Compound, Space group, Case, Method, Remark, Result
gas-phase dissociation In(NMe2)2⁻ → In(NMe2)⁻ + NMe2, -, -, ωB97M-V//ωB97X-D3(BJ), not checked against measurements, 0 K dissociation energy 2.52 eV
InAu₅K₃, "Imma, orthorhombic", "DFT-r2SCAN optimised structure, a0 < c0 < b0", r2SCAN + Boltzmann transport with a constant relaxation time, this method missed its lab check on Hall coefficients for a constant mean free path, "295 K ordinary Hall coeff. (low field, B along a, − for electrons, + for holes) -17.6 ×10⁻¹⁰ m³/C; ordinary low-field Hall coefficient RH for B ∥ b at 295 K (negative for electrons) -8.25 ×10⁻¹⁰ m³/C; ordinary part of the weak-field Hall coefficient at 295 K for H//c (RH < 0 if electron-like) -0.319 ×10⁻¹⁰ m³/C; 295 K ordinary Hall coeff. (low field, avg. over directions, − for electrons, + for holes) -8.72 ×10⁻¹⁰ m³/C"
an isolated pair of neutral V and Cu atoms, -, "lowest electronic state found, relative to the separate atoms", scalar-relativistic CCSD(T), "not checked against measurements; less sure, as one determinant describes the pair poorly", pair potential V(r) at r = 1.1 Å 45.00 eV; pair potential V(r) at r = 1.2 Å 27.71 eV; pair potential V(r) at r = 1.3 Å 17.07 eV
N on O's site in amorphous In-Zn oxide (In:Zn = 1:2), -, "at an O site originally bonded to Zn at 1.88 Å, In at 2.03 Å, In at 2.05 Å, Fermi level at the conduction band minimum, against ½N2 and ½O2", HISS, "a learned potential made the glass; not checked against measurements, and a related check on crystals missed; one site in one model", "defect formation energy, q = +1 5.88 eV; defect formation energy, q = -1 3.76 eV"
amorphous Al₂O₃ surface with an OH density of 7.2 nm⁻², -, "reaction [C2H5O]* + Mo(PhEt)2 → [C2H5O]Mo(PhEt)* + PhEt (Mo(PhEt)2 = bis(ethylbenzene)molybdenum) at a full inhibitor layer of ethanol (bound by EtOH + OH* → C2H5O* + H2O; 5.4 per nm²), less one molecule per cell,, 1.11 nm² slab cell, gas phase at 10 Pa", transition-state theory on HSE06-D3(BJ)//r2SCAN+rVV10, "not checked against measurements; from a constrained structure, not a true saddle; one patch of a glass that a learned potential made; the slab has a lower form; the top may be a constrained point on the way into the layer; with estimated vibrations", log10 of the reactive sticking coefficient at 250 °C -27.8
amorphous In-Zn-O with In:Zn = 1:1, -, "O atom (bonded to 2 In and 2 Zn; 3.32 Å from the defect) at interstitial H (charge -1; as a hydroxyl; nearest metals Zn at 2.4 Å, Zn at 2.4 Å, Zn at 2.5 Å, In at 2.7 Å and In at 3.0 Å)", LAK on r2SCAN geometries, "such values missed their lab check; a learned potential made the glass; it may ionize in a larger cell; metals trap two of the electrons, and in HSE06 such forms are almost never as stable as charge +1", ¹⁷O quadrupolar coupling constant C_Q 2.98 MHz
H-occupied O vacancy in amorphous In-Ga oxide with In:Ga = 1:2, -, "average, 3 sites, each with 1 In + 3 Ga around it", HSE, a learned potential made the glass; not checked against measurements, "lowest Eb, metal-bound H → OH, single hop, charge +1 1.41 eV"
gaseous GeF2(NH2)2, -, name: diaminodifluorogermane, binary-encounter-Bethe (BEB) theory on Hartree-Fock orbitals with an ωB97M-V threshold, not checked against measurements, total ionization cross section at an incident electron energy of 100 eV 8.94 Å²; total ionization cross section at an incident electron energy of 200 eV 7.72 Å²; total ionization cross section at an incident electron energy of 500 eV 4.85 Å²; total ionization cross section at an incident electron energy of 1000 eV 3.02 Å²